trigonal MgAlIO6 (P-31c) was studied in r²SCAN, where its electron DOS effective mass equals 0.59 mₑ, its effective conduction band density of states (300 K) equals 1.1e+19 cm⁻³, its gap to the next-higher conduction band equals 0.52 eV, its mh equals 7.4 mₑ, its m*_DOS,h equals 23 mₑ and its Nv at 300 K equals 2.7e+21 cm⁻³. Within r²SCAN, monoclinic BiRuO4 (Pc) is found to have an electron DOS effective mass of 2.5 mₑ, an effective conduction band density of states (300 K) of 9.9e+19 cm⁻³, a CB1–CB2 separation within the CBM spin channel of 0.03 eV, a mh of 1.3 mₑ, a m*_DOS,h of 2.5 mₑ and a Nv at 300 K of 1e+20 cm⁻³. Within r²SCAN, monoclinic TlS2IO8 (C2/m) is found to have an electron DOS effective mass of 5.9 mₑ, an effective conduction band density of states (300 K) of 3.6e+20 cm⁻³, a gap to the next-higher conduction band of 0.51 eV, a mh of 4.9 mₑ, a m*_DOS,h of 8.6 mₑ and a Nv at 300 K of 6.4e+20 cm⁻³. monoclinic InAlTe3 (P21/c) was studied in r2SCAN+rVV10, where its electron DOS effective mass equals 0.55 mₑ, its effective conduction band density of states (300 K) equals 1e+19 cm⁻³, its gap to the next-higher conduction band equals 0.53 eV, its mh equals 0.87 mₑ, its m*_DOS,h equals 1.7 mₑ and its Nv at 300 K equals 5.6e+19 cm⁻³. C9H12N4O2S (C2/m) was studied in r2SCAN+rVV10, where its electron DOS effective mass equals 8.6 mₑ, its effective conduction band density of states (300 K) equals 6.4e+20 cm⁻³, its gap to the next-higher conduction band equals 0.03 eV, its mh equals 30 mₑ, its m*_DOS,h equals 15 mₑ and its Nv at 300 K equals 1.5e+21 cm⁻³. Rb3Sc2InS6 (C2/m) was studied in r2SCAN+rVV10, where its electron DOS effective mass equals 3.2 mₑ, its effective conduction band density of states (300 K) equals 1.4e+20 cm⁻³, its gap to the next-higher conduction band equals 0.62 eV, its mh equals 1.5 mₑ, its m*_DOS,h equals 2.6 mₑ and its Nv at 300 K equals 1.1e+20 cm⁻³. half-Heusler ZrCoBi was studied in r²SCAN, where its electron DOS effective mass equals 3.8 mₑ, its effective conduction band density of states (300 K) equals 1.9e+20 cm⁻³, its gap to the next-higher conduction band equals 0.93 eV, its mh equals 1.3 mₑ, its m*_DOS,h equals 5.5 mₑ and its Nv at 300 K equals 3.2e+20 cm⁻³. rhombohedral Na3(CO3)F (R-3c) was studied in r²SCAN, where its electron DOS effective mass equals 0.59 mₑ, its effective conduction band density of states (300 K) equals 1.1e+19 cm⁻³, its gap to the next-higher conduction band equals 0.85 eV, its mh equals 6.8 mₑ, its m*_DOS,h equals 5.6 mₑ and its Nv at 300 K equals 3.3e+20 cm⁻³. Within r2SCAN+rVV10, trigonal Li2ZrBr6 (P-31m) is found to have an electron DOS effective mass of 10 mₑ, an effective conduction band density of states (300 K) of 8.4e+20 cm⁻³, a gap to the next-higher conduction band of 0.03 eV, a mh of 1.3 mₑ, a m*_DOS,h of 2.5 mₑ and a Nv at 300 K of 1e+20 cm⁻³. Within r²SCAN, monoclinic CaAu2(SO4)4 (C2/m) is found to have an electron DOS effective mass of 16 mₑ, an effective conduction band density of states (300 K) of 1.6e+21 cm⁻³, a gap to the next-higher conduction band of 0.07 eV, a mh of 12 mₑ, a m*_DOS,h of 13 mₑ and a Nv at 300 K of 1.2e+21 cm⁻³. Within r²SCAN, rhombohedral La3AmZr4O14 (R-3m) is found to have an electron DOS effective mass of 8.3 mₑ, an effective conduction band density of states (300 K) of 6e+20 cm⁻³, a CB1–CB2 separation within the CBM spin channel of 1.56 eV, a spin splitting between the conduction band edges of 1.63 eV, a mh of 19 mₑ and a m*_DOS,h of 13 mₑ. AgCN4H4 (P-1) was studied in r2SCAN+rVV10, where its electron DOS effective mass equals 2.0 mₑ, its effective conduction band density of states (300 K) equals 7e+19 cm⁻³, its gap to the next-higher conduction band equals 0.56 eV, its mh equals 1.4 mₑ, its m*_DOS,h equals 2.7 mₑ and its Nv at 300 K equals 1.1e+20 cm⁻³. Within r²SCAN, triclinic KSmHP3O10 (P-1) is found to have an electron DOS effective mass of 0.54 mₑ, an effective conduction band density of states (300 K) of 1e+19 cm⁻³, a gap to the next-higher conduction band of 0.51 eV, a mh of 7.8 mₑ, a m*_DOS,h of 6.1 mₑ and a Nv at 300 K of 3.8e+20 cm⁻³. SrYSi4N7 (P63mc) was studied in r²SCAN, where its electron DOS effective mass equals 0.48 mₑ, its effective conduction band density of states (300 K) equals 8.2e+18 cm⁻³, its gap to the next-higher conduction band equals 0.18 eV, its mh equals 1.9 mₑ, its m*_DOS,h equals 5.0 mₑ and its Nv at 300 K equals 2.8e+20 cm⁻³. Within r²SCAN, CsNaOs2O8 (P-3m1) is found to have an electron DOS effective mass of 11 mₑ, an effective conduction band density of states (300 K) of 8.8e+20 cm⁻³, a CB1–CB2 separation within the CBM spin channel of 0.09 eV, a mh of 28 mₑ, a m*_DOS,h of 15 mₑ and a Nv at 300 K of 1.5e+21 cm⁻³. Within r²SCAN, orthorhombic Ca4PdN2 (Cmcm) is found to have an electron DOS effective mass of 1.2 mₑ, an effective conduction band density of states (300 K) of 3.2e+19 cm⁻³, a gap to the next-higher conduction band of 0.01 eV, a mh of 0.57 mₑ, a m*_DOS,h of 3.5 mₑ and a Nv at 300 K of 1.6e+20 cm⁻³.